Simulation summary

crystal & space group & case & method & remark & result \\
\hline
Hf$_6$CN$_5$ & R$\bar{3}$ & As$_{\mathrm{N}}$ (site 1 of 3), sublattice concentration 1/20 & r2SCAN & doubtful & energy of substitution 4.73 eV \\
Y$_3$WO$_7$ & C222$_1$ & Va$_{\mathrm{O}}$ (q = 0) (site 2 of 5), 44-site supercell & HSE06 & - & N(E) within ~0.4 eV of E$_F$ 0.001 states/eV per atom \\
InAl2As3 & Pmn21 & - & PET-OMAD-S (machine-learned potential) & - & volume per atom 24.5 Å3/atom \\
FeGa$_3$ & P4$_2$/mnm & Rh$_{\mathrm{Ga}}$ (2-fold site), sublattice concentration 1/24 & r2SCAN & doubtful: it includes the strain energy of another functional's geometry & energy of substitution 1.14 eV \\
Cr$_3$Rh$_4$ (100) surface & I4/mmm & 3.9 Å thick & PBEsol & - & N(E) within ~0.2 eV of E$_F$ 1.549 states/eV per atom \\
HfSn$_2$SiO$_8$ & I$\bar{4}$m2 & Va$_{\mathrm{Si}}$ (q = 0), 48-atom supercell, referenced to the pure elements & vdW-DF-cx & doubtful: it includes the strain energy of another functional's geometry & energy of formation 13.57 eV \\
RhCu$_3$ & I4/mmm & - & PET-OMat-S (machine-learned potential) & - & volume per atom 12.5 Å3/atom \\
Mg$_4$RhNi & I422 & Va$_{\mathrm{Mg}}$ (q = 0), 24-atom supercell, referenced to the pure elements & LDA & doubtful: it includes the strain energy of another functional's geometry & energy of formation 2.25 eV \\